Calculated properties

According to DFT-PBEsol, ferroelectric NbLiO3 (ε_biax = +1% in the (11-20) plane, all other strains zero) has a frequency of the lowest Γ-point optical mode (negative values denote imaginary frequencies) of 144.0 1/cm.
At the DFT-r2SCAN level, Nb3Ge5As in C2, monoclinic shows a frequency of the lowest Γ-point optical mode (negative values denote imaginary frequencies) of 109.5 1/cm.
According to MACE-MPA-0 (machine-learned potential), Li5PSe in P4/mmm has a frequency of the lowest Γ-point optical mode (negative values denote imaginary frequencies) of 92.82 1/cm.
According to EAM (force field), AgCu3 in P-6m2, hexagonal has a frequency of the lowest Γ-point optical mode (negative values denote imaginary frequencies) of 50.86 1/cm.
At the DFT-HSE06 level, BaTlO6I in P312 shows a frequency of the lowest Γ-point optical mode (negative values denote imaginary frequencies) of 70.66 1/cm.
At the DFT-PBEsol level, SnPd5 in C2, monoclinic (remark: doubtful: it relaxed to a cell whose proportions differ from the given one's by over 8%) shows a frequency of the lowest Γ-point optical mode (negative values denote imaginary frequencies) of 73.80 1/cm.
At the DFT-HSE06 level, Ca2Ge in Fm-3m, cubic shows a frequency of the lowest Γ-point optical mode (negative values denote imaginary frequencies) of 162.3 1/cm.
According to PET-OMAD-S (machine-learned potential), Ni2B in I4/mcm, tetragonal (-1.2% uniaxial deformation along [001]) has a frequency of the lowest Γ-point optical mode (negative values denote imaginary frequencies) of 149.9 1/cm.
At the DFT-r2SCAN level, Zn2MnBa2As2O2 in I4/mmm, tetragonal (biaxially strained by -0.5% in the (001) plane) shows a frequency of the lowest Γ-point optical mode (negative values denote imaginary frequencies) of 62.67 1/cm.
According to rigid-ion Morse (force field), Ruddlesden-Popper Fe2Sr3O6 (+4.5% shear, axes [001] and [110]) (remark: not the ground state) has a frequency of the lowest Γ-point optical mode (negative values denote imaginary frequencies) of 72.29 1/cm.
At the DFT-r2SCAN level, Co4WMoHf6 in I4/mmm, tetragonal shows a frequency of the lowest Γ-point optical mode (negative values denote imaginary frequencies) of 59.35 1/cm.
According to rVV10, tetradymite-type Bi2Se2Te (biaxially strained by -1.5% in the (0001) plane) has a frequency of the lowest Γ-point optical mode (negative values denote imaginary frequencies) of 41.20 1/cm.
According to optB86b-vdW+U, NiO2 in P63mc, hexagonal has a frequency of the lowest Γ-point optical mode (negative values denote imaginary frequencies) of 30.58 1/cm.
According to DFT-r2SCAN, BeCaF4 in I41/a, tetragonal (+5.4% shear, axes [110] and [001]) has a frequency of the lowest Γ-point optical mode (negative values denote imaginary frequencies) of 140.1 1/cm, a mean clamped-ion dielectric constant of 2.137 and a directionally averaged long-wavelength refractive index of 1.462. Experimentally, unstrained BeCaF4 (I41/amd) has a refractive index of 1.393 (at 589 nm, greatest principal value).
At the r²SCAN+D3(BJ) level, ZrTe2 in R-3m, rhombohedral (-2.4% uniaxial deformation along [11-20]) shows a frequency of the lowest Γ-point optical mode (negative values denote imaginary frequencies) of 101.5 1/cm.
According to DFT (LDA), Ag4Nb in I4/m, tetragonal (biaxially strained by -3% in the (001) plane) has a frequency of the lowest Γ-point optical mode (negative values denote imaginary frequencies) of 132.6 1/cm.
At the r²SCAN+rVV10 level, WZrSe2Te2 in P3m1, trigonal shows a frequency of the lowest Γ-point optical mode (negative values denote imaginary frequencies) of 25.14 1/cm.
According to DFT-PBEsol, Sr2GeSe3 in P-3m1, trigonal has a frequency of the lowest Γ-point optical mode (negative values denote imaginary frequencies) of 33.14 1/cm.
At the DFT (LDA) level, SiSn in P63mc, hexagonal shows a frequency of the lowest Γ-point optical mode (negative values denote imaginary frequencies) of 37.28 1/cm.
According to rVV10, TiSTe in C2/m has a frequency of the lowest Γ-point optical mode (negative values denote imaginary frequencies) of 81.57 1/cm.
According to DFT-PBEsol, BiYNa2Se4 in P2/m, monoclinic (keeping the Na2AcBiSe4 lattice) has a frequency of the lowest Γ-point optical mode (negative values denote imaginary frequencies) of 44.15 1/cm.
According to DFT-HSE06, ZnLiSO4F in C2/c, monoclinic has a frequency of the lowest Γ-point optical mode (negative values denote imaginary frequencies) of -152.1 1/cm.
At the DFT-r2SCAN level, Ru2BaSb2 in I4/mmm, tetragonal shows a frequency of the lowest Γ-point optical mode (negative values denote imaginary frequencies) of 82.40 1/cm.
At the DFT-HSE06 level, Zn2Mg2S3Te in P3m1, trigonal (pressurized to 6 GPa) shows a frequency of the lowest Γ-point optical mode (negative values denote imaginary frequencies) of 30.07 1/cm.
At the PET-MAD-S 1.6 (machine-learned potential) level, MoTi5 in P4/mmm, tetragonal shows a frequency of the lowest Γ-point optical mode (negative values denote imaginary frequencies) of 80.70 1/cm.
At the DFT-HSE06 level, Ga2AgNaTe4 in I-4, tetragonal shows a frequency of the lowest Γ-point optical mode (negative values denote imaginary frequencies) of 29.22 1/cm.
At the DFT-PBEsol level, Zn2Hg3Se2Te3 in R3m, rhombohedral shows a frequency of the lowest Γ-point optical mode (negative values denote imaginary frequencies) of 16.37 1/cm.
According to MACE-MPA-0 (machine-learned potential), AuFeF6 in R-3, rhombohedral has a frequency of the lowest Γ-point optical mode (negative values denote imaginary frequencies) of -75.81 1/cm.
According to SevenNet-l3i5+D3(BJ) (machine-learned potential), HgNaCsO2 in I4mm, tetragonal has a frequency of the lowest Γ-point optical mode (negative values denote imaginary frequencies) of -106.9 1/cm.
According to DFT-PBEsol, Au3CsS2 in P-3m1, trigonal has a frequency of the lowest Γ-point optical mode (negative values denote imaginary frequencies) of 40.73 1/cm.
According to DFT-HSE06, Ca2BaO3 in Immm, orthorhombic has a frequency of the lowest Γ-point optical mode (negative values denote imaginary frequencies) of -84.19 1/cm.
According to DFT-PBEsol, anti-CdI2-type Ti2O (+3% shear, axes [11-20] and [1-100]) has a frequency of the lowest Γ-point optical mode (negative values denote imaginary frequencies) of 150.6 1/cm.